First-principles data

crystal  space group  case  method  result
Th2Sn3Bi3  R-3m  (2,2) superlattice  GGA-PBEsol  density of states within about 0.4 eV of the Fermi energy 0.591 states/eV per atom
Au3CuSn2Sb2  P2  (2,2) superlattice  r²SCAN+rVV10  density of states within about 0.4 eV of the Fermi energy 0.387 states/eV per atom
TaVCN  Pmn2_1  (1,1) superlattice  GGA-PBEsol  density of states within about 0.4 eV of the Fermi energy 0.609 states/eV per atom
PdCoSi2  Pmmn  -  optB88-vdW  density of states within about 0.4 eV of the Fermi energy 0.452 states/eV per atom; spin polarisation near the Fermi level -29.90 %; largest atomic spin magnetic moment 0.329 Bohr magnetons